r²SCAN run on Br4Cs3Rb (Cmmm, no. 65), +2% uniaxial deformation along [001] finished: lattice parameter along the a axis = 10.09 Å, unit cell dimension b = 14.43 Å, cell length c = 5.206 Å, D_calc = 3.523 g/cc, mean NN distance = 3.576 Å, shortest Cs–neighbor distance in the first coordination shell = 3.610 Å